DFT results

tetragonal HfMoN [P4/nmm, tetragonal] by OFR2 -> formation energy -1.34 eV/atom